Calculated properties

BaPbCl4 (space group P4/mmm) by AM05 => volume 30.5 Å³/atom
Sc2CoGaGe (space group C2/m), -1.5% uniaxial strain along [100] by vdW-DF-cx => density of states within about 0.2 eV of the Fermi level 0.663 states/eV per atom
Pb2YNbO6 (space group C2/m), in the Pb2LaNbO6 lattice by r²SCAN => median energy of the optical transitions 6.167 eV
GePb6C6Sn (space group R3m) by SevenNet-0 (machine-learned potential) => energy of formation 1.28 eV/atom
Pd2Cu13 (space group P-1), (001)-plane biaxial strain: +1.5% by HSE06 => computed band gap 0.00 eV
BaMnSb2O8 (space group C2/m), two-up, one-down spin sequence by HSE06 => largest spin moment on one atom 2.932 μB, energy relative to the parallel start -2.102 meV per Mn atom
Cs2GaH4F (space group P4/mmm) by GGA-PBEsol => bulk modulus 21 GPa
nickel trialuminide (NiAl3) (space group Pmmm), (001)-plane biaxial strain: +0.8% by GGA-PBEsol => volume 13.9 Å³/atom
GaAl4As5 (space group I-4m2), +2% uniaxial strain along [110] by HSE06 => mean transverse strain -0.605 %
B2PAs (space group R3m), (10-10)-plane biaxial strain: -2.4% by GFN1-xTB (tight binding) => computed band gap 1.37 eV
V3WCN2 (space group Imm2), -2.4% biaxial strain in the (010) plane by r²SCAN => volume 9.6 Å³/atom
BaNbS3 (space group Pm-3m) by HSE12s => volume 22.7 Å³/atom